Cr2 Mo1 N4 Nb2 W3 (space group I4mm, #107) / SCAN+rVV10 (remark: doubtful: it includes the strain energy of another functional's geometry) / energy relative to the composition-weighted average of NbMo₂CrN₂ and NbW₂CrN₂ in their P4mm forms -4.723 meV atom⁻¹